Calculated properties

Compound  System  Method  Remark  Result
amorphous In-Ga-Zn oxide (In:Ga:Zn = 5:1:3)  O atom (bonded to 3 In; to 3 In and 1 Ga without the defect; 3.00 Å from the defect) at an O vacancy holding two H (charge 0; as two H on metals; the missing O was bonded to 3 In and 1 Zn; nearest metals In at 1.9 Å, In at 2.5 Å, In at 2.5 Å, Zn at 2.6 Å and In at 3.6 Å)  r²SCAN  such values missed their lab check; a learned potential made the glass  ¹⁷O C_Q 3.09 MHz; asymmetry parameter of the nuclear quadrupole interaction 0.69
a-InGaZnO4 (low density, 5.24 g/cc)  O atom (bonded to 1 Ga and 3 Zn; 3.20 Å from the defect) at an O vacancy (charge 0; the missing O was bonded to 1 Ga and 2 Zn; nearest metals Zn at 1.4 Å, Zn at 1.6 Å, Ga at 1.6 Å, Zn at 3.5 Å and Ga at 3.6 Å)  r²SCAN  such values missed their lab check; a learned potential made the glass  ¹⁷O C_Q -1.86 MHz; asymmetry parameter of the nuclear quadrupole interaction 0.89
amorphous In-Ga-Zn oxide (In:Ga:Zn = 4:2:3)  O atom (bonded to 1 In, 2 Ga and 1 Zn; 3.18 Å from the defect) at an O vacancy holding two H (charge +2; as one H on metal and a hydroxyl; the missing O was bonded to 3 In; nearest metals In at 2.0 Å, In at 2.2 Å, In at 2.2 Å, Ga at 3.0 Å and Zn at 3.1 Å)  HSE06 on r2SCAN geometries  such values missed their lab check; a learned potential made the glass  ¹⁷O C_Q -1.82 MHz
a-InGaZnO (In:Ga:Zn = 1:1:2)  O atom (bonded to 2 In, 1 Ga and 1 Zn; 3.53 Å from the defect) at an O vacancy holding one H (charge -1; as H on metal; the missing O was bonded to 2 In and 2 Zn; nearest metals In at 1.7 Å, Zn at 1.9 Å, Zn at 2.0 Å, Zn at 2.6 Å and Zn at 3.3 Å)  LAK on r2SCAN geometries  such values missed their lab check; a learned potential made the glass; it may ionize in a larger cell; metals trap two of the electrons, and in HSE06 such forms are almost never as stable as charge +1; includes a lasting rearrangement of the glass  ¹⁷O C_Q -3.67 MHz
amorphous In-Ga-O with In:Ga = 3:1  O atom (bonded to 3 In; 3.54 Å from the defect) at an O vacancy (charge 0; the missing O was bonded to 3 In and 1 Ga; nearest metals Ga at 1.6 Å, In at 1.9 Å, In at 2.4 Å, In at 2.5 Å and In at 3.7 Å)  HSE06 on r2SCAN geometries  such values missed their lab check; a learned potential made the glass  ¹⁷O C_Q 5.98 MHz
amorphous In-Ga-Zn oxide (In:Ga:Zn = 5:1:6)  O atom (bonded to 1 In, 1 Ga and 1 Zn; to 2 In, 1 Ga and 1 Zn without the defect; 2.42 Å from the defect) at interstitial H (charge +1; as a hydroxyl; nearest metals In at 2.6 Å, In at 2.6 Å, In at 2.7 Å, In at 2.8 Å and Zn at 3.5 Å)  r²SCAN  such values missed their lab check; a learned potential made the glass; includes a lasting rearrangement of the glass  ¹⁷O C_Q 5.18 MHz; asymmetry parameter of the nuclear quadrupole interaction 0.17
amorphous Ga2O3  O atom (bonded to 3 Ga; 3.00 Å from the defect) at an O vacancy holding one H (charge -1; as H on metal; the missing O was bonded to 3 Ga; nearest metals Ga at 1.3 Å, Ga at 1.8 Å, Ga at 2.5 Å, Ga at 3.0 Å and Ga at 3.1 Å)  r²SCAN  such values missed their lab check; a learned potential made the glass; metals trap two of the electrons, and in HSE06 such forms are almost never as stable as charge +1  ¹⁷O C_Q 4.44 MHz; asymmetry parameter of the nuclear quadrupole interaction 0.66
amorphous In-Ga-Zn oxide (In:Ga:Zn = 3:1:1)  O atom (bonded to 2 In and 1 Zn; 3.30 Å from the defect) at an O vacancy (charge 0; the missing O was bonded to 3 In; nearest metals In at 1.7 Å, In at 2.0 Å, In at 2.6 Å, Zn at 3.3 Å and In at 3.6 Å)  r²SCAN  such values missed their lab check; a learned potential made the glass  ¹⁷O C_Q -5.00 MHz; asymmetry parameter of the nuclear quadrupole interaction 0.82
amorphous In-Zn oxide (In:Zn = 1:5)  O atom (bonded to 1 In and 3 Zn; 3.55 Å from the defect) at an O vacancy (charge 0; the missing O was bonded to 3 In and 2 Zn; nearest metals In at 1.5 Å, Zn at 2.2 Å, Zn at 2.3 Å, In at 2.6 Å and In at 2.6 Å)  r²SCAN  such values missed their lab check; a learned potential made the glass  ¹⁷O C_Q 1.94 MHz; asymmetry parameter of the nuclear quadrupole interaction 0.77
amorphous In-Ga-Zn oxide (In:Ga:Zn = 2:1:2)  O atom (bonded to 2 In and 1 Ga at 1.83 to 2.21 Å), defect-free, quenched sample 3  LAK on r2SCAN geometries  such values missed their lab check; a learned potential made the glass  ¹⁷O C_Q 4.13 MHz
a-InGaZnO (In:Ga:Zn = 1:3:2)  O atom (bonded to 1 In, 1 Ga and 1 Zn; 3.83 Å from the defect) at interstitial H (charge +1; as a hydroxyl; nearest metals Zn at 2.4 Å, Zn at 2.5 Å, Ga at 2.6 Å, Zn at 2.7 Å and In at 2.7 Å)  HSE06 on r2SCAN geometries  such values missed their lab check; a learned potential made the glass  ¹⁷O C_Q 5.59 MHz
a-InGaZnO (In:Ga:Zn = 2:2:1)  O atom (bonded to 1 In, 1 Ga and 1 Zn; 2.83 Å from the defect) at interstitial H (charge -1; as H on metal; nearest metals Ga at 1.7 Å, Zn at 1.8 Å, Zn at 2.7 Å, Ga at 3.0 Å and Ga at 3.1 Å)  HSE06 on r2SCAN geometries  such values missed their lab check; a learned potential made the glass; usually not the lowest form at this charge  ¹⁷O C_Q 4.88 MHz
a-InGaZnO (In:Ga:Zn = 1:3:6)  O atom (bonded to 2 Ga and 1 Zn; 3.77 Å from the defect) at interstitial H (charge -1; as a hydroxyl; nearest metals Zn at 2.4 Å, Zn at 2.4 Å, Zn at 2.6 Å, Ga at 2.7 Å and Ga at 2.8 Å)  HSE06 on r2SCAN geometries  such values missed their lab check; a learned potential made the glass; metals trap two of the electrons, and in HSE06 such forms are almost never as stable as charge +1; includes a lasting rearrangement of the glass  ¹⁷O C_Q 4.51 MHz
a-InGaZnO (In:Ga:Zn = 4:1:1)  O atom (bonded to 3 In and 1 Zn at 2.14 to 2.19 Å) (the lower in coupling of 2 such), undefected host, quenched structure no. 2  r²SCAN  such values missed their lab check; a learned potential made the glass  ¹⁷O C_Q 3.28 MHz; asymmetry parameter of the nuclear quadrupole interaction 0.22
a-InGaZnO (In:Ga:Zn = 2:1:1)  O atom (bonded to 1 In, 1 Ga and 1 Zn; to 2 In, 1 Ga and 1 Zn without the defect; 2.84 Å from the defect) at an O vacancy (charge 0; the missing O was bonded to 3 In and 1 Zn; nearest metals Zn at 1.7 Å, In at 1.8 Å, In at 2.2 Å, In at 2.6 Å and Zn at 3.5 Å)  r²SCAN  such values missed their lab check; a learned potential made the glass  ¹⁷O C_Q 4.66 MHz; asymmetry parameter of the nuclear quadrupole interaction 0.53
amorphous In2O3  O atom (bonded to 3 In; 3.62 Å from the defect) at an O vacancy (charge 0; the missing O was bonded to 3 In; nearest metals In at 1.7 Å, In at 2.1 Å, In at 2.3 Å, In at 3.3 Å and In at 4.0 Å)  HSE06 on r2SCAN geometries  such values missed their lab check; a learned potential made the glass; the structure isn't a minimum in HSE06; it may ionize in a larger cell  ¹⁷O C_Q 4.36 MHz
a-InGaZnO (In:Ga:Zn = 3:1:2)  O atom (bonded to 1 In and 3 Zn; 3.35 Å from the defect) at an O vacancy holding one H (charge +1; as H on metal; the missing O was bonded to 2 In and 2 Zn; nearest metals Zn at 1.9 Å, In at 2.1 Å, In at 2.9 Å, Zn at 3.1 Å and Ga at 3.1 Å)  r²SCAN  such values missed their lab check; a learned potential made the glass; the sign means little, as η is near 1  ¹⁷O C_Q -2.72 MHz; asymmetry parameter of the nuclear quadrupole interaction 0.98
a-InGaZnO (In:Ga:Zn = 2:3:1)  O atom (neighbours Ga at 1.87 Å (which has 4 O), Ga at 1.96 Å (4 O), In at 2.18 Å (5 O); 2.03 Å from the defect) at an O vacancy holding one H (charge +1; as H on metal; the missing O was bonded to 1 In, 2 Ga and 1 Zn; nearest metals Ga at 2.0 Å, Ga at 2.2 Å, Zn at 2.2 Å, In at 2.6 Å and Ga at 2.9 Å)  r²SCAN  such values missed their lab check; a learned potential made the glass; includes a lasting rearrangement of the glass  ¹⁷O C_Q 5.87 MHz; asymmetry parameter of the nuclear quadrupole interaction 0.24